amorphous HfO2 with 6.7 OH per nm², reaction O-H* + LaCp3 → O-La(C5H5)2* + CpH (LaCp3 = tris(cyclopentadienyl)lanthanum) at a full inhibitor layer of butanethiol (bound by BuSH + OH* → C4H9S* + H2O; 3.3 per nm²), 1.19 nm² cell, gas at 10 Pa | transition-state theory on rev-vdW-DF2//r²SCAN+rVV10 (remark: not checked against measurements; one patch of a glass that a learned potential made; the inhibitors move aside, over an unknown barrier; with estimated vibrations) | lg(r<sub>net</sub> / s⁻¹) per site, competing pathways excluded, T = 150 °C -11.0 | lg(r<sub>net</sub> / s⁻¹) per site, competing pathways excluded, T = 250 °C -9.4 | lg(r<sub>net</sub> / s⁻¹) per site, competing pathways excluded, T = 350 °C -8.2
dried amorphous SiO2, with strained, exposed Si and 1.4 free OH per nm², reaction Ru(EtCp)2 → RuC14H17* + H* (Ru(EtCp)2 = bis(ethylcyclopentadienyl)ruthenium) at a full inhibitor layer of (dimethylamino)trimethylsilane (bound by SiMe3(NMe2) → SiC3H9* + C2H6N*; 0.7 per nm²), 1.45 nm² cell, gas at 10 Pa | transition-state theory on r²SCAN+rVV10 (remark: not checked against measurements; an unconfirmed saddle; one patch of a glass that a learned potential made; the product can fall back, so it assumes a further step that takes 1 s; the slab has a lower form; with estimated vibrations) | lg(r<sub>net</sub> / s⁻¹) per site, competing pathways excluded, T = 150 °C -15.3 | lg(r<sub>net</sub> / s⁻¹) per site, competing pathways excluded, T = 250 °C -15.0 | lg(r<sub>net</sub> / s⁻¹) per site, competing pathways excluded, T = 350 °C -15.2
clean (110) surface of tungsten, reaction LaCp3 → C15H14La* + H* (by C-H scission; LaCp3 = tris(cyclopentadienyl)lanthanum) at a full inhibitor layer of (dimethylamino)trimethylsilane (bound by SiMe3(NMe2) → SiC5H14N* + ½ H2; 2.0 per nm²), less one molecule per cell,, lateral cell area 1.48 nm², under 10 Pa of gas | transition-state theory on rev-vdW-DF2//r²SCAN+rVV10 (remark: not checked against measurements; a higher saddle may lie on the way; an unconfirmed saddle; with estimated vibrations) | lg(r<sub>net</sub> / s⁻¹) per site, competing pathways excluded, T = 150 °C 4.1 | lg(r<sub>net</sub> / s⁻¹) per site, competing pathways excluded, T = 250 °C 4.1 | lg(r<sub>net</sub> / s⁻¹) per site, competing pathways excluded, T = 350 °C 4.1
clean (0001) surface of ruthenium, reaction Al(iBu)3 → Al(iBu)2* + iBu* (Al(iBu)3 = triisobutylaluminium) at a full inhibitor layer of aniline (bound by aniline → C6H6N* + ½ H2; 1.9 per nm²), less one molecule per cell,, lateral cell area 1.57 nm², under 10 Pa of gas | transition-state theory on r²SCAN+rVV10 (remark: not checked against measurements; from a constrained structure, not a true saddle; the product can fall back, so it assumes a further step that takes 1 s; with estimated vibrations) | lg(r<sub>net</sub> / s⁻¹) per site, competing pathways excluded, T = 150 °C 4.2 | lg(r<sub>net</sub> / s⁻¹) per site, competing pathways excluded, T = 250 °C 4.0 | lg(r<sub>net</sub> / s⁻¹) per site, competing pathways excluded, T = 350 °C 3.6
TiN(111) + 1 ML O (next-layer N sites) + 1/3 ML H (on O), reaction C5H13O3Si* + H2O → C5H14O3Si + OH* at a full inhibitor layer of trimethoxy(propyl)silane (bound by Si(nPr)(OMe)3 + H* → SiC5H13O2* + CH4O; 1.8 per nm²), lateral cell area 1.62 nm², under 10 Pa of gas | transition-state theory on optB88-vdW//r²SCAN+rVV10 (remark: r2SCAN+rVV10 missed its lab check on layers' densities and losses; a higher saddle may lie on the way) | lg(r<sub>net</sub> / s⁻¹) per site, competing pathways excluded, T = 150 °C -20.7 | lg(r<sub>net</sub> / s⁻¹) per site, competing pathways excluded, T = 250 °C -16.5 | lg(r<sub>net</sub> / s⁻¹) per site, competing pathways excluded, T = 350 °C -13.6 | lg(r<sub>net</sub> / s⁻¹) per site, competing pathways excluded, T = 450 °C -11.5